DFT results

According to GW (G0W0 from HSE06), SrSn4Se2S3 (space group Immm) has a calculated lowest direct bandgap of 0.539 eV.
At the HSE06 level, MgCdZn5Te7 (space group R3m) shows a calculated lowest direct bandgap of 1.996 eV.